Computed values

Formula & Case & Theory & Remark & Result \\
\hline
hydrolysis of the Si–N bond in the silicon nitride cluster model SiF$_{3}$-NHSiH$_{3}$ by water in aqueous solution & model with 6 extra explicit waters, reacting associatively in pure water & ωB97M-V/SMD//B3LYP-D4 & this method missed its lab check; the vibrations don't confirm a saddle & electronic energy of the first transition state relative to the separated reactants (Si-O forms and H transfer) -18.2 kJ/mol \\
H$_{3}$PO$_{4}$-assisted hydrolysis of the Si–N bond in the silicon nitride cluster model Si(NH$_{2}$)$_{3}$-NH$_{2}$ in aqueous solution & 3 extra explicit H2O, [etchant] = 1 M, associative pathway & ωB97M-V/SMD//B3LYP-D4 & this method missed its lab check & electronic energy of the first transition state relative to the separated reactants (Si-O forms) -69.4 kJ/mol; electronic energy of the first intermediate relative to the separated reactants (adduct) -86.2 kJ/mol; electronic energy of the second transition state relative to the separated reactants (2 H transfers) -84.0 kJ/mol; electronic energy of the second intermediate relative to the separated reactants (adduct) -161.9 kJ/mol \\
H$_{2}$O$_{2}$-induced oxidation in water of the Ge–Se linkage in a GeH$_{2}$(OH)–SeGeH$_{3}$ cluster representing GeSe & 3 additional explicit water molecules, 1 M etchant, stepwise oxidation & ωB97M-V/SMD//B3LYP-D4 & this method missed its lab check; probably too high, as this functional overestimates saddles with a long O-O bond & electronic energy of the first transition state relative to the separated reactants (Se-O forms, O-O breaks and 2 H transfers) 92.5 kJ/mol \\
reaction in which ClO⁻ in water oxidizes the silicon–silicon bond of the Si model cluster SiH(SiH$_{3}$)F-SiH$_{3}$ & 3 additional explicit water molecules, 1 M etchant, stepwise oxidation & ωB97M-V/SMD//B3LYP-D4 & this method missed its lab check; no saddle was found, so a constrained structure stands in for it & electronic energy of the first transition state relative to the separated reactants (Si-O forms) -33.4 kJ/mol \\
the aqueous oxidation of the Si-Si bond of SiHF2-SiH3 (a cluster model of silicon) by ClO⁻ & 3 further explicit waters, etchant at 1 mol/L, multistep oxidation & ωB97M-V/SMD//B3LYP-D4 & this method missed its lab check; the vibrations don't confirm a saddle & electronic energy of the first transition state relative to the separated reactants (Si-O forms) -36.5 kJ/mol \\
scission of the Hf–O linkage in Hf(OH)$_{3}$–OAl(OH)$_{2}$(H$_{2}$O) (cluster representing doped or mixed HfO$_{2}$) by H$_{2}$O$_{2}$ in water, with no O–O cleavage of the etchant & 3 additional explicit H₂O, etchant at 1 mol L⁻¹, path starting with binding of the new group at the metal center & ωB97M-V/SMD//B3LYP-D4 & this method missed its lab check; includes the metal's uptake of water; the metal may hold too few waters; forms with a further bridge, which can be much lower, were left out & electronic energy of the first transition state relative to the separated reactants (Hf-O forms) -132.1 kJ/mol; electronic energy of the third transition state relative to the separated reactants (3 H transfers) -121.3 kJ/mol \\